First-principles data

Q: What does r2SCAN+rVV10 give for C8H8Cl2N2 [P21/c]?
A: The electrons per atom (filled shells, Cl 3p) is 5.4 and the band centre from the valence band top (filled shells, Cl 3p) is -1.24 eV.

Q: What does r2SCAN+U give for Ca2CoSbO6 [P21/c, no. 14]?
A: The mean spins with what they induce (Co) is 4 μB.

Task: estimate the DFT (r2SCAN) result for Ti2FeRh [P4/mmm, no. 123].
Answer: plasma frequency 4.89 eV, rms Fermi velocity 4.48 ×10⁵ m/s, resistivity times mean free path 9.75 ×10⁻¹⁶ Ω m², lowest plasma frequency 4.80 eV, highest plasma frequency 5.06 eV and resistivity times mean free path along best axis 8.90 ×10⁻¹⁶ Ω m²

Q: What does DFT (r2SCAN) give for Sr2ZrOsO6 [C2/m]?
A: The Curie temperature is 369 K, the mean field temperature is 471 K, the Curie Weiss temperature is 471 K and the magnon bandwidth is 170 meV.

Task: estimate the DFT (r2SCAN) result for TaFe2B [Cmcm, no. 63].
Answer: log moment slope with log volume 1.70 and hydrostatic bulk modulus 239 GPa

Q: What does r2SCAN+rVV10 shifted to the HSE06 gap give for Sr8N4S [F-43m, no. 216]?
A: The refractive index at long wavelengths is 2.87, the electronic permittivity is 8.22, the refractive index at 589 nm is 1.91, the onset of direct absorption at 1 per μm is 1.06 eV, the computed onset above band gap is 0.00 eV and the onset of direct absorption at 10 per μm is 1.12 eV.

Q: What does DFT (r2SCAN) give for LaYS2 [R3m]?
A: The mean Bader basin volume (La) is 24.8 Å³, the mean Bader basin volume (Y) is 15.2 Å³ and the mean Bader basin volume (S) is 27.4 Å³.

Task: estimate the DFT (r2SCAN) result for Na2Mg3Cl8 [R-3m, no. 166].
Answer: energy of formation -2.1 eV/atom